At the GGA-PBEsol level, W substituting for Nb (6-fold site) in Nb3B2 (space group P4/mbm) (1 in 18) shows a density of states within about 0.4 eV of the Fermi level of 0.302 states/eV per atom.